{"formula": "the reaction cyclo[CH(CH2CH3)CH2CH2CH2CH2]* → cyclo[C(CH2CH3)CH2CH2CH2CH2]* + H* on Mo(110)", "xc": "r2SCAN+rVV10//rev-vdW-DF2", "remark": "not checked against measurements", "ΔE_r (each adsorbed species calculated separately) [eV]": -0.40}
{"formula": "a-In–Ga–Zn–O with cation ratio In:Ga:Zn = 2:1:1", "case": "Ga atom (bonded to 4 O; 3.40 Å from the defect) at an O vacancy (charge +2; the missing O was bonded to 2 In and 1 Zn; nearest metals In at 2.5 Å, In at 2.5 Å, Zn at 2.6 Å, Ga at 2.7 Å and Ga at 3.4 Å)", "xc": "DFT (r2SCAN)", "remark": "such values missed their lab check; a learned potential made the glass", "⁷¹Ga C_Q [MHz]": 11.5, "asymmetry η_Q of the quadrupole coupling tensor": 0.11}